Task: estimate the transition-state theory on rev-vdW-DF2//r²SCAN+rVV10 result for H2 adsorbed on a-Al2O3 (OH coverage 7.2 nm⁻²) after Ru(dmbd)(CO)3(g) → Ru(dmbd)(CO)2(ads) + CO(g) (1.11 nm² cell) (remark: not checked against measurements; one patch of a glass that a learned potential made; the slab has a lower form).
Answer: Arrhenius activation energy of molecular desorption (250 °C) 0.02 eV, log10 of the rate constant of molecular desorption in s⁻¹ (150 °C) 12.3, log10 of the rate constant of molecular desorption in s⁻¹ (250 °C) 12.4, log10 of the rate constant of molecular desorption in s⁻¹ (350 °C) 12.4 and log10 of the rate constant of molecular desorption in s⁻¹ (450 °C) 12.4

Q: What does transition-state theory on HSE06-D3(BJ)//r²SCAN+rVV10 give for bis(ethylcyclopentadienyl)ruthenium adsorbed on a full inhibitor layer of butyltrihydroxysilane (bound by Si(nBu)(OH)3 → SiC4H11O3* + H*; 2.8 per nm²) on methylated amorphous SiO2 as a model for SiOCH, with 2.8 Si–CH3 nm⁻² and 1.4 OH nm⁻² (1.45 nm² cell) (remark: not checked against measurements; one patch of a glass that a learned potential made; the slab may have a lower form; with estimated vibrations)?
A: The Arrhenius activation energy of molecular desorption (250 °C) is 0.71 eV, the log10 of the rate constant of molecular desorption in s⁻¹ (150 °C) is 9.8, the log10 of the rate constant of molecular desorption in s⁻¹ (250 °C) is 11.4 and the log10 of the rate constant of molecular desorption in s⁻¹ (350 °C) is 12.5.